DFT results

With r²SCAN, we obtain for Li4 O6 Rh1 Si1 (No. 5) a volume magnetization μ0M of 0.12 T.